Simulation summary

[r²SCAN] LaSi2 on GaAs(001): specific interfacial energy = 0.02 J/m^2